1. BaAg2Sb2 (I4/mmm): r2SCAN+rVV10 nearest neighbours (Ag–Sb) 2.83 Å, nearest neighbours (Ba–Sb) 3.69 Å
2. Na2Sn3I8 (C2/m): r2SCAN+rVV10 nearest neighbours (Sn–I) 3.08 Å, nearest neighbours (Na–I) 3.12 Å
3. Hg3ZrS2Cl6 (P-3m1): r2SCAN+rVV10 nearest neighbours (Hg–S) 2.41 Å, nearest neighbours (Zr–Cl) 2.47 Å
4. Ag5Au4Sn (C2/m): r2SCAN nearest neighbours (Ag–Au) 2.87 Å, nearest neighbours (Au–Sn) 2.96 Å
5. Sc3Mg3IrGe2 (P-62m): r2SCAN nearest neighbours (Mg–Ir) 2.66 Å, nearest neighbours (Mg–Ge) 2.69 Å, nearest neighbours (Sc–Ir) 2.84 Å
6. MgNiIn3 (P21/m): r2SCAN nearest neighbours (Ni–In) 2.60 Å, nearest neighbours (Mg–Ni) 2.81 Å
7. KGaAl2I8 (P-3): r2SCAN+rVV10 nearest neighbours (Al–I) 2.54 Å, nearest neighbours (Ga–I) 3.22 Å, nearest neighbours (K–I) 4.20 Å
8. ScAlIrO6 (P-31c): r2SCAN nearest neighbours (Al–O) 1.89 Å, nearest neighbours (Ir–O) 1.92 Å, nearest neighbours (Sc–O) 2.13 Å
9. KPd2P2 (C2/m): r2SCAN nearest neighbours (Pd–P) 2.37 Å, nearest neighbours (K–P) 3.32 Å
10. Na2PdPtIn4 (Amm2): r2SCAN nearest neighbours (Pd–In) 2.77 Å, nearest neighbours (Pt–In) 2.77 Å, nearest neighbours (Na–Pd) 2.93 Å, nearest neighbours (Na–Pt) 2.94 Å
11. IrPd2Ga8 (C2/m): r2SCAN nearest neighbours (Ga–Ga) 2.45 Å, nearest neighbours (Ir–Ga) 2.49 Å, nearest neighbours (Pd–Ga) 2.63 Å
12. CeY2PuP4 (P2/m): r2SCAN nearest neighbours (Y–P) 2.85 Å, nearest neighbours (Pu–P) 2.88 Å, nearest neighbours (Ce–P) 2.91 Å